Calculations on the exit-channel complex of the gas-phase RhCl(PF3)2 + SiH(CH3)3 → RhH(PF3)2 + SiCl(CH3)3 ligand exchange (S = 0) with ωB97X-D3(BJ) yield a length of the Rh–Cl bond that is cleaved in the reaction of 2.45 angstrom, a rhodium-chlorine bond order from Mayer analysis for the bond that the reaction breaks of 0.39, a length of the Si–H bond that is cleaved in the reaction of 3.17 angstrom, a silicon-hydrogen bond order from Mayer analysis for the bond that the reaction breaks of 0.00, a separation of the rhodium and hydrogen atoms between which the reaction forms a bond of 1.63 angstrom and a Mayer bond order for the rhodium–hydrogen bond established in the course of the reaction of 0.73.
With DFT-HSE06, we obtain for interstitial carbon near the interface of nitridated SiO$_2$ on 4H-polytype SiC(11$\bar{2}$0) (5.3 Å deep in a-SiO$_2$ from interface 2, coordination 1 O + 1 Si (q = +2), 1 O + 2 Si (q = -1)) (remark: one site in one model) a net spin polarization N↑ − N↓ in charge state 0 of 0.00 μ_B, a nearest-neighbour distance of the C atom (C–O), q = 0 of 1.213 angstrom and an IAO charge of the C atom, charge state 0 of -0.19 e.
Calculations on SiHCl$_2$ on NiSi(111) with mixed Ni/Si termination and an iPr-amd precoverage of 1.3 per nm² (1.54 nm² cell, iPr-amd: N,N'-diisopropylacetamidinate) with RPBE//rev-vdW-DF2 (remark: the same calculation in rev-vdW-DF2 missed its lab check on clean surfaces; the clean surface's cell may differ in width) yield a shift in adsorption energy vs. the clean surface (positive if weaker) of 0.65 eV.
With transition-state theory on rev-vdW-DF2//r²SCAN+rVV10, we obtain for the etch step *Al + *OH + HF(g) + HF(g) → *Al-F + HF(g) + H2O(g) (HF turning OH into H2O, with a second HF as the proton's relay) on hydroxylated alpha-phase Al$_2$O$_3$(1$\bar{1}$02) carrying 4.1 on-top OH and 4.1 bridging OH per nm² (A$_{cell}$ = 1.22 nm²) (remark: not checked against measurements; a higher saddle may lie on the way; a lower path may exist; the products lie above the transition state; the saddle covers only a later part of the step) a log10(k/s⁻¹) for barrier crossing from the start of the reaction path at 25 °C of 3.8, a log10(k/s⁻¹) for barrier crossing from the start of the reaction path at 250 °C of 7.9 and a log10(k/s⁻¹) for barrier crossing from the start of the reaction path at 600 °C of 10.1.